First-principles data

| Formula | Symmetry | System | Theory | Surface energy σ [J m⁻²] |
|---|---|---|---|---|
| Zr₃O (0001) surface | #182 | terminated by a half-occupied layer of O, with 3 Zr beneath | r2SCAN | 1.9 |
| Rb2Pt(CN)4 | Imma | (100) surface, ending in half a plane of Rb over N | r2SCAN | 0.2 |
| hexagonal La(OH)3 | P63/m | (10-10) surface, ending in O over 2 H | r2SCAN | 0.4 |
| Lu₂In (101̄0) surface | #194 | LuIn-terminated, with 2 Lu beneath | r2SCAN | 1.2 |
| SrCd₂As₂ (0001) surface | #164 | Cd-terminated, with As beneath | r2SCAN+rVV10 | 0.7 |
| tetragonal Al₂S₃ (110) surface | - | terminated by a half-occupied layer of Al, with Al₃S₆ beneath | r2SCAN | 0.4 |
| Ca₃Pd₂ (101̄0) surface | #148 | Ca₂Pd-terminated, with Pd beneath | r2SCAN | 0.7 |
| rock-salt BaSe (110) surface | - | BaSe-terminated, with BaSe beneath | r2SCAN+rVV10 | 0.8 |
| SrPtAuSn2 | P4/nmm | (100) surface, ending in SrPtAuSn2 over SrPtAuSn2 | r2SCAN | 0.8 |
| C15 HoPt₂ (100) surface | - | terminated by a half-occupied layer of Ho, with 2 Pt beneath | r2SCAN | 1.6 |
| Y₂IrSi₂ (001) surface | #12 | Y-terminated, with Si beneath | r2SCAN | 1.2 |
| CaLa₂PtO₆ (101̄) surface | #14 | O-terminated, with O, O and La beneath | r2SCAN | 1.4 |